Simulation summary

- GaSb (F-43m), recoiling Sb atom, bonded to 4 Ga, 144-atom cell at 0 K, kicked about 3° off [-1-1-1], 3° from pointing at a bonded neighbour, on a line that passes 0.1 Å from the Ga atom 2.6 Å ahead: r2SCAN molecular dynamics (remark: not checked against measurements; from the kinematics of one head-on collision with a free atom) minimum incident Xe ion energy to transfer the threshold displacement energy (any surviving defect) 7.94 eV, threshold electron energy for any lasting knock-on damage 332 keV